Simulation summary

| Crystal | Symmetry | Functional | Remark | Result |
|---|---|---|---|---|
| RbLi2F3 | Immm | PBEsol | doubtful | orientationally averaged effective hole mass (harmonic average) 2.207 m0 |
| Zn3AsCl2I | Pm | r²SCAN | - | orientationally averaged effective hole mass (harmonic average) 0.344 m0 |
| InSi3C3N | Pm | PBEsol | - | orientationally averaged effective hole mass (harmonic average) 0.638 m0; VRH shear modulus G 136.8 GPa; Hill-averaged Young's modulus 334.2 GPa; Poisson's ratio (Hill) 0.221; HV (empirical estimate) 20.66 GPa |
| CsNaZnS2 | I-4m2 | r²SCAN | doubtful | orientationally averaged effective hole mass (harmonic average) 0.976 m0 |
| RbScC2S2O4 | P-1 | mBEEF | - | orientationally averaged effective hole mass (harmonic average) 1.821 m0 |
| LaIBr2 | Cmc21 | optB86b-vdW | - | orientationally averaged effective hole mass (harmonic average) 0.726 m0; excess enthalpy over a mechanical mixture of Cmcm LaI3 and Cmcm LaBr3 9.598 meV atom⁻¹ |
| K2GaCl5 | I4mm | BLYP | doubtful | orientationally averaged effective hole mass (harmonic average) 2.916 m0 |
| CsLiMgO2 | C2/m | PBEsol | - | orientationally averaged effective hole mass (harmonic average) 2.879 m0 |
| CsBaCO3F | P-6m2 | LDA | doubtful | orientationally averaged effective hole mass (harmonic average) 4.489 m0 |
| InGa2B2As5 | Imm2 | HLE16 | - | orientationally averaged effective hole mass (harmonic average) 0.129 m0 |
| Ca2ThTe2S2 | Cmmm | PBEsol | - | orientationally averaged effective hole mass (harmonic average) 0.341 m0; VRH shear modulus G 18.97 GPa; Hill-averaged Young's modulus 48.91 GPa; maximum phonon frequency at Γ (simulation cell) 252.1 cm-1; excess enthalpy over a mechanical mixture of Cmmm Ca2ThTe4 and Cmmm Ca2ThS4 37.96 meV atom⁻¹; Poisson's ratio (Hill) 0.289 |
| CaTlSCl | R3m | r²SCAN+rVV10 | - | orientationally averaged effective hole mass (harmonic average) 0.704 m0 |